1. SnZrTiC (P-6m2): BEEF-vdW formation energy from the elements -0.74 eV atom⁻¹
2. Cu4ZrIn (F-43m): MS-PBEl formation energy from the elements -0.18 eV atom⁻¹
3. V2CO (I41/amd): DFT-r2SCAN formation energy from the elements -1.25 eV atom⁻¹
4. AlGa2BAs4 (P-42m): DFT-r2SCAN formation energy from the elements -0.29 eV atom⁻¹
5. SrPd2Au4 (I4/mmm): DFT-HSE06 (remark: doubtful: it includes the strain energy of another functional's geometry) formation energy from the elements -0.45 eV atom⁻¹
6. CuAg5 (P4/mmm): DFT-PBEsol formation energy from the elements 0.04 eV atom⁻¹
7. Al6As5Sb (P-4m2): TM formation energy from the elements -0.32 eV atom⁻¹
8. AuZr (P4/nmm): LAK formation energy from the elements -0.56 eV atom⁻¹
9. VPbAsO6 (P312): r²SCAN+rVV10 formation energy from the elements -1.85 eV atom⁻¹
10. YWN3 (P21/m): DFT (LDA) formation energy from the elements -1.33 eV atom⁻¹
11. Hf2TaInC (P4/mmm): rev-vdW-DF2 (remark: doubtful: it includes the strain energy of another functional's geometry) formation energy from the elements -0.40 eV atom⁻¹
12. MgZnHg4S5Se (Cm): PET-OMAD-S (machine-learned potential) formation energy from the elements -0.48 eV atom⁻¹
13. Zn3CaMgO5 (Imm2): DFT (LDA) formation energy from the elements -2.17 eV atom⁻¹
14. ScZrSnN (P63mc): MS2 (remark: doubtful: it includes the strain energy of another functional's geometry) formation energy from the elements -1.33 eV atom⁻¹
15. Sr2Ni3AuZn4 (Amm2): AM05 formation energy from the elements -0.19 eV atom⁻¹
16. PdPtGe4 (P4/mmm): DFT-r2SCAN formation energy from the elements -0.21 eV atom⁻¹